1. Cu2HgSnTe4 [I-42m]: r2SCAN+rVV10 G 20 GPa, E-modulus 54 GPa
2. orthorhombic Y-Pt compound YPt2 [Cmcm], no spin: r2SCAN G 50 GPa, E-modulus 135 GPa
3. orthorhombic KP4N7 [Pnma]: G0W0 from r2SCAN computed Eg,dir − Eg (G0W0, no excitonic effects) 0.04 eV
4. Eu2MgPBr3 [P-3m1]: r2SCAN+rVV10 ΔHf -1.86 eV/atom
5. monoclinic Cu2GeS3: PBE total magnetic moment per atom 0.00 μ_B/atom
6. monoclinic silver manganese oxide AgMn2O4 [C2/c]: r2SCAN highest magnetic moment on any atom 3.24 μ_B, μ_0M_s 0.00 T, lowest energy among non-FM spin configurations, referenced to FM -41 meV per magnetic atom
7. monoclinic potassium manganese oxide KMn2O4 [P21/m]: PBE ΔHf -1.76 eV/atom
8. tetragonal silver zinc iodide Ag2ZnI4 [I-42m]: HSEsol total magnetic moment per atom 0.00 μ_B/atom